* V2Pt3Zn (P4/mmm): PET-OMAD-S (machine-learned potential) bulk modulus 227 GPa
* GaAlBP3 (P3m1): PBEsol bulk modulus 99 GPa
* K2AuBr4 (P4/mmm): optB88-vdW bulk modulus 15 GPa
* Ir4SbAs3Se4 (R3): PBEsol bulk modulus 166 GPa
* PbHg2MgTe2S2 (C2): PBEsol bulk modulus 32 GPa
* RuAl5 (P4/mmm): MACE-MPA-0 (machine-learned potential) bulk modulus 100 GPa
* SrCaMg4Si2Sn2 (Amm2): PET-MAD-S 1.6 (machine-learned potential) bulk modulus 47 GPa
* Nb2Cr3Co (R-3m): PBEsol bulk modulus 246 GPa
* ordered InSb0.25As0.75 (Pm-3m): PET-OMAD-S (machine-learned potential) bulk modulus 58 GPa
* BaLa2SnO6 (R3): MACE-MPA-0 (machine-learned potential) bulk modulus 96 GPa
* Zr6ZnAg (Pm-3): PBEsol bulk modulus 108 GPa
* Y4InGa3Se2 (Pm): PET-OMAD-S (machine-learned potential) bulk modulus 74 GPa
* MgLaZnIn2 (I4mm): PBEsol bulk modulus 56 GPa
* LaIr2Al3 (P6/mmm): PBEsol bulk modulus 144 GPa
* CdHgZn3Te5 (R3m): PET-OMAD-S (machine-learned potential) bulk modulus 44 GPa
* In2Al4N5As (Cm): PET-OMat-S (machine-learned potential) bulk modulus 131 GPa
* Ru4AlGa3 (Im-3m): PBEsol bulk modulus 228 GPa
* Al2NP (P-4m2): PET-OMAD-S (machine-learned potential) bulk modulus 123 GPa
* ordered Sc0.875Ga0.125N (I4/mmm): SevenNet-l3i5+D3(BJ) (machine-learned potential) bulk modulus 211 GPa
* AgCu2SbTe4 (I-42m): PBEsol bulk modulus 54 GPa
* As2SSe2 (C2/m): MACE-MPA-0+D3(BJ) (machine-learned potential) bulk modulus 22 GPa
* ordered Sc0.2Ga0.8N (I4/m): PBEsol bulk modulus 220 GPa
* ZrInAl2 (P4/mmm): PBEsol bulk modulus 99 GPa
* Nb3Mo2Co (P4/mmm): PET-OMat-S (machine-learned potential) bulk modulus 200 GPa
* Ca2MgSnN (P4/mmm): PBEsol bulk modulus 61 GPa
* Co2ZnSn (Fm-3m): PET-OMat-S (machine-learned potential) bulk modulus 145 GPa
* AuPbSb (F-43m): LDA bulk modulus 75 GPa
* MAX-phase Mn2GaC: PBEsol bulk modulus 183 GPa
* PbB2HfSe6 (R-3): MACE-MPA-0 (machine-learned potential) bulk modulus 42 GPa
* Mo3S2SeTe3 (Cm): PET-OMAD-S+D3(BJ) (machine-learned potential) bulk modulus 73 GPa
* Hf2SnS4Se2 (P-3m1): rVV10 bulk modulus 37 GPa
* ScAsS3Se (P1): SevenNet-l3i5 (machine-learned potential) bulk modulus 22 GPa